[DFT-HSE06] trigonal PdNi (space group No. 156), (11-20) surface, film thickness 4.0 Å (remark: doubtful: the run may have ended in a false, metastable or unconverged electronic or spin state): magnetic moment = 0.67 μB per atom
[DFT-PBEsol] cubic Co3Si (space group No. 221), (111) surface, film thickness 11.9 Å: magnetic moment = 0.31 μB per atom
[DFT-PBEsol] PbMn2O6 (space group P-31m), (11-20) surface, 9.8 Å film (remark: not the ground state): magnetic moment = 0.45 μB per atom
[r²SCAN+rVV10] orthorhombic VCr2Pt8 (space group No. 71): magnetic moment = 0.50 μB per atom